Simulation summary

| Crystal | Symmetry | Case | Functional | Direction-averaged hole mass mh (harmonic mean) [m_0] |
|---|---|---|---|---|
| C38H40Cl6N6O2S2 | No. 2 | under 2 GPa | DFT (LDA) | 0.694 |